DFT results

We ran r2SCAN on the 193Ir Mössbauer effect in tetragonal ErIr₂Si₂ (space group I4/mmm, no. 139) and found that its quadrupole splitting (Ir) is -0.38 mm/s, its field gradient Vzz (Ir) is -2.49 ×10²¹ V/m² and its field gradient's asymmetry (Ir) is 0.00.